Computed values

## U2IrZn3(10-10) surface (P63/mmc)
DFT (r2SCAN) results
work function: 3.06 eV